{"compound": "Br2LiRb (100) surface", "space_group": "#71", "system": "4.3 Å thick film", "method": "PBEsol", "ionisation energy [eV]": 6.2}